Calculated properties

Task: estimate the TPSS result for Zn2Hg3SeTe4 (space group C2) (remark: doubtful: it includes the strain energy of another functional's geometry).
Answer: ΔH_mix relative to Zn5SeTe4 (I-4) and Hg5SeTe4 (I-4) 6.577 meV per atom